{"compound": "Lu2C", "space_group": "No. 166", "method": "GGA-PBE", "magnetisation [T]": 0.03, "size of the spin polarisation at Fermi level [%]": 31}